Q: What does r2SCAN give for LuAl (Pbcm)?
A: The imaginary part of the interband dielectric function at 3 eV is 12 and the imaginary part of the interband dielectric function at 5 eV is 7.7.

Q: What does r2SCAN give for Fe1 Ga1 Nb1 Ru1 (F4̄3m)?
A: The linear pressure coefficient of Eg is -3.9 meV/GPa, the calculated band gap volume deformation potential is 0.80 eV, the calculated dE_g^dir/d ln V is -3.79 eV, the log-log slope of magnetic moment versus volume is 15.1 and the incompressibility K is 202 GPa.

Q: What does r²SCAN+U give for Co1 Cr2 O6 Ti1 (R3)?
A: The net magnetization is 0.30 μ_B/atom.

Task: estimate the r2SCAN result for Ba1 Ge2 Pd2 (I4/mmm).
Answer: CIELAB lightness 82, redness (a*) -4, color parameter b* 19 and chroma in the CIE L*a*b* colour space 19

Q: What does r2SCAN give for Ni7 V1 (Fm3̄m)?
A: The electric field gradient Vzz at V is 0.00 ×10²¹ V/m².

Task: estimate the r²SCAN+rVV10 result for B1 O3 Sb1 (P1̄).
Answer: hole DOS effective mass 1.1 mₑ, effective DOS Nv (T = 300 K) 2.8e+19 per cm³ and E(VB) − E(VB−1) 0.74 eV

Task: estimate the r²SCAN with spin–orbit coupling result for Pd3 Pt3 Rh2 (Immm).
Answer: MAE/V 0.82 MJ/m³, magnetocrystalline anisotropy (MCA) 0.31 meV per magnetic atom, μ₀H_K 4.7 T, magnetic hardness parameter 2.31, BH_max limit 39 kJ/m³ and spin magnetization 0.44 T

Task: estimate the r2SCAN result for H1 In1 S2 (Pmn2₁).
Answer: ΔE_hull 18 meV per atom, cohesion energy 3.19 eV/atom and density ρ 4.05 g cm⁻³